DFT results

| compound | symmetry | case | method | remark | log10[D_Pd (cm² s⁻¹)] for net mass transport, not tracer diffusion, at 100 °C, ⊥ c | log10[D_Pd (cm² s⁻¹)] for net mass transport, not tracer diffusion, at 300 °C, ⊥ c | log10[D_Pd (cm² s⁻¹)] for net mass transport, not tracer diffusion, at 400 °C, ⊥ c |
|---|---|---|---|---|---|---|---|
| hexagonal palladium silicide | P-62m | stoichiometric compound | RPBE + transition-state theory with r2SCAN vibrations | the same calculation in r2SCAN missed its lab check on diffusion in compounds; the vibrations may not be converged with the k-points; the crystal distorts easily, so it may depend on the cell; may be far off, as the crystal is nearly unstable; a lower path may exist | -16.9 | -13.1 | -12.0 |